Simulation summary

We ran r²SCAN+DMFT at 600 K with no U on the anions and a fixed double counting on LiMgMn<sub>2</sub>GeAs (P4mm, No. 99) (double counting: fixed, bands: r2scan, kelvin: 600, wavelength: 5000) and found that its band gap in the paramagnetic state (DMFT optics) is 0.0 eV, its R(5000 nm) from DMFT is 71 %, its DMFT-calculated linear absorption coefficient for 5000 nm light is 15.2 per μm, its conductivity spectral weight from 0 to 0.5 eV in DMFT, normalised to its band-theory value is 73 %, its share of incident solar energy absorbed by a flat surface in DMFT is 54 % and its DMFT-calculated visible light transmission (VLT) through a 10 nm metal layer is 35 %.
We ran DFT (r2SCAN) on ZrNiSn half-Heusler(111) surface (nonmagnetic calculation) and found that its surface energy γ is 1.89 J m-2.
We ran hybrid DFT (HSE06) on InAlTe2 (I4/mcm) and found that its theoretical lowest direct bandgap is 0.26 eV and its theoretical energy gap including spin-orbit interaction is 0.18 eV.
When intermetallic HfNb<sub>4</sub>Cu<sub>2</sub> (I4mm, No. 107) is calculated with DFT (r2SCAN), the modulus of rigidity (G) is 31 GPa and the Young's modulus E is 87 GPa.
When CuNb<sub>2</sub>HS<sub>4</sub> (Pmma, No. 51) is calculated with HSE06+D3, the mean atomic volume is 14.4 A^3/atom.
When BaHfTe<sub>3</sub> (barium hafnium telluride) (Pnma, No. 62) is calculated with r²SCAN+rVV10, the theoretical bandgap energy is 0.17 eV.
We ran an independent-particle absorption spectrum (r²SCAN, shifted to HSE06's gap) on Ca7Si3O (Cmcm) and found that its theoretical blueshift of the optical absorption onset from the electronic band gap is 0.01 eV.
We ran anisotropic Eliashberg theory in r²SCAN on Pr<sub>2</sub>GaAl<sub>2</sub>Ge (praseodymium gallium aluminum germanide) (Pmm2, No. 25) and found that its T<sub>c</sub> (anisotropic Eliashberg, r2SCAN) is 0.2 K.